A B-vacancy complex in diamond-cubic Ge (at the measured lattice, charge 0, spin 1/2, about Cs symmetry, nucleus: Ge with 4 Ge at 2.44 to 2.47 Å, 4.11 Å from the atom with the most spin, mean of 2 alike) was studied in DD-PBE0 on HSE06 geometries (remark: sensitive to the k-mesh; rough, as it's sensitive to the k-mesh; the isotropic part lacks core polarization), where its isotropic ⁷³Ge hyperfine coupling a equals -14.5 MHz and its axial ⁷³Ge hyperfine coupling b (A∥ = a + 2b) equals -1.88 MHz.
Within DD-PBE0 on HSE06 geometries, a Si vacancy adjacent to a H interstitial in zinc blende Si0.5Ge0.5 (an ordered alloy, charge -2, spin 1/2, about Cs symmetry, nucleus: Ge with 4 Si at 2.41 to 2.43 Å, 4.17 Å from the atom with the most spin, mean of 2 alike) (remark: the isotropic part lacks core polarization) is found to have an isotropic ⁷³Ge hyperfine coupling a of -9.24 MHz and an axial ⁷³Ge hyperfine coupling b (A∥ = a + 2b) of -1.65 MHz.